| compound | space group | functional | theoretical SOC-corrected band gap [eV] |
|---|---|---|---|
| Au2 Ba1 Zn2 | P4/nmm, no. 129 | r²SCAN | 0.00 |
| Hf3Rh2Si3 | Cmcm | r²SCAN | 0.00 |
| ordered Sr$_{0.5}$Ca$_{0.5}$Ir | Amm2, no. 38 | r²SCAN | 0.00 |
| Y8ZnGe3Te4 | R-3m | r2SCAN+rVV10 | 0.00 |
| Ga3 Hf1 Sc5 | P6$_3$/mcm, no. 193 | r²SCAN | 0.00 |
| Nb1 Pt2 | I4/mmm, no. 139 | r²SCAN | 0.00 |
| Sr3Au9Ga2 | Immm | r²SCAN | 0.00 |
| PtTeSe | P21/m | HSE06 | 0.00 |
| Au1 Bi4 Pt3 Sr2 | P-4m2, no. 115 | r2SCAN+rVV10 | 0.00 |
| Mg4Rh3Au | R-3m | r²SCAN | 0.00 |
| Ag1 Ga2 Yb1 | Pnma, no. 62 | r²SCAN | 0.00 |
| Ni1 Sn2 Y1 | Pnma, no. 62 | r²SCAN | 0.00 |
| Sn3Bi2 | Immm | HSE06 | 0.00 |
| As1 In2 Pt8 | P4/mmm, no. 123 | r²SCAN | 0.00 |
| Ir4 Mn1 Sc3 | P4/mmm, no. 123 | r²SCAN | 0.00 |
| Am1 Fr1 Se2 | R-3m, no. 166 | r2SCAN+rVV10 | 0.00 |